Na3HF2 in No. 12 was studied in PBE, where its formation energy equals -1.88 eV/atom.
ordered TiNiSi0.25Ge0.75 in No. 6 was studied in LDA, where its formation energy equals -0.77 eV/atom.
InAl2N3 in No. 36 was studied in PBEsol, where its formation energy equals -0.96 eV/atom.
Within r2SCAN+D3(BJ), α-aluminium oxide in No. 167 is found to have a formation energy of -3.36 eV/atom. When it is measured, the formation enthalpy is -1669.8 kJ/mol (α, 298 K).
Within PET-OMat-S (machine-learned potential), BaAsBr in No. 9 is found to have a formation energy of -1.03 eV/atom.
Within LDA, FeW3Co2Ni2 in No. 35 is found to have a formation energy of 0.00 eV/atom.
YScTaNbO8 in P2 was studied in r²SCAN (remark: doubtful: it includes the strain energy of another functional's geometry), where its formation energy equals -3.48 eV/atom.
Within PBEsol, YNbO4 (yttrium orthoniobate) in No. 4 (remark: doubtful: it includes the strain energy of another functional's geometry) is found to have a formation energy of -3.19 eV/atom.
Within WC, InGa2Al3As3P3 in No. 1 (remark: doubtful: it includes the strain energy of another functional's geometry) is found to have a formation energy of -0.39 eV/atom.
Na2SiO3 in Cmc21 was studied in LDA (remark: doubtful: it includes the strain energy of another functional's geometry), where its formation energy equals -2.63 eV/atom. As measured, it has a formation enthalpy of -1524.4 kJ/mol (crystalline).
Within PBEsol, InSn in C2/m is found to have a formation energy of -0.01 eV/atom.
Within MACE-MPA-0 (machine-learned potential), In5GaAs6 in No. 8 is found to have a formation energy of -0.26 eV/atom.
delta-WN in P-6m2 was studied in MACE-MPA-0 (machine-learned potential), where its formation energy equals -0.26 eV/atom. As measured, WN (P-6m2) has a formation enthalpy of -24.5 kJ/mol, or -0.127 eV/atom (δ, WC-type, 298 K).
Within PBEsol, vacancy-ordered double perovskite rubidium hexachlorostannate(IV) in No. 225 (remark: doubtful: it includes the strain energy of another functional's geometry) is found to have a formation energy of -1.54 eV/atom. As measured, it has a formation enthalpy of -1529 kJ/mol (single crystal, 298 K).
Within PBE+D3(BJ), CsPbI2Cl in No. 123 is found to have a formation energy of -1.38 eV/atom.
Within PBE+D3(BJ), ordered Sb2Se1.5Te1.5 in No. 12 is found to have a formation energy of -0.19 eV/atom.
Within vdW-DF-cx, SnGeO4 in I41md (remark: doubtful: it includes the strain energy of another functional's geometry) is found to have a formation energy of -1.80 eV/atom.
ordered AlAs0.25Sb0.75 in No. 8 was studied in PBEsol, where its formation energy equals -0.17 eV/atom.
Within PBE, ordered ZnS0.6Se0.4 in No. 160 (remark: doubtful: it includes the strain energy of another functional's geometry) is found to have a formation energy of -0.74 eV/atom.
Within PBE+D3(BJ), a nanosheet of ordered InSe0.5S0.5 in No. 6 (1 monolayer) is found to have a formation energy of -0.47 eV/atom.
Within PBEsol, Mg2SnO2Se2 in Cm is found to have a formation energy of -1.40 eV/atom.
ordered Mg3PSb0.5As0.5 in No. 12 was studied in r²SCAN (remark: doubtful: it includes the strain energy of another functional's geometry), where its formation energy equals -0.55 eV/atom.
Mg2CdZn3O6 in No. 8 was studied in PBE+D3 (remark: doubtful: it includes the strain energy of another functional's geometry), where its formation energy equals -1.77 eV/atom.
ordered In0.5Al0.5P0.25Sb0.75 in No. 25 was studied in RPBE+D3 (remark: doubtful: it includes the strain energy of another functional's geometry), where its formation energy equals -0.19 eV/atom.